| Formula | Space group | Case | Method | Result | lab value |
|---|---|---|---|---|---|
| linnaeite (Co<sub>3</sub>S<sub>4</sub>) | - | ε<sub>biax</sub> = +1.5% in the (001) plane | GGA-PBEsol | crystallographic density D<sub>x</sub> 5.221 g cm⁻³; average distance from each atom to its closest neighbor 2.139 Å; shortest Co–neighbor distance in the first coordination shell 2.104 Å; longest Co bond length in the first coordination shell 2.240 Å; strain perpendicular to the (001) plane -1.578 % | unstrained Co3S4 (linnaeite, spinel type, Fd-3m): density 4.8772 g/cm³ (298 K, X-ray diffraction) |
| Sc3Y3AlN7 | Cm | - | r²SCAN | crystallographic density D<sub>x</sub> 4.994 g cm⁻³; average distance from each atom to its closest neighbor 2.214 Å; cell parameter a 14.55 Å; b 3.250 Å; cell parameter along the c axis 8.077 Å; conventional unit-cell parameter β 113.5 degrees | - |
| zinc blende AsGa | - | ε<sub>biax</sub> = +3% in the (001) plane | GGA-PBEsol | crystallographic density D<sub>x</sub> 5.133 g cm⁻³; average distance from each atom to its closest neighbor 2.479 Å; shortest As–neighbor distance in the first coordination shell 2.479 Å; longest As bond length in the first coordination shell 2.479 Å; strain perpendicular to the (001) plane -2.738 % | unstrained AsGa (zincblende, F-43m): density 5.36 g/cm³ |
| BeHg<sub>2</sub>S<sub>2</sub>Se | P3m1 | - | GGA-PBE | crystallographic density D<sub>x</sub> 6.497 g cm⁻³; average distance from each atom to its closest neighbor 2.360 Å; cell parameter a 4.001 Å; cell parameter along the c axis 10.20 Å; ⟨d⟩ from the Hg site to its 4 NNs 2.604 Å | - |